GaIn2Te3 [P-3m1, No. 164], ε_biax = -1% in the (0001) plane by r²SCAN -> unit cell dimension a 4.278 angstrom, c-axis lattice parameter 10.74 angstrom, theoretical density 6.657 g/cm^3, average nearest-neighbour interatomic distance 3.036 angstrom, shortest In–neighbor distance in the first coordination shell 3.043 angstrom, longest In bond length in the first coordination shell 3.097 angstrom
CCsNO [R3m, No. 160] by HSE06 -> V/N 28 Å³ per atom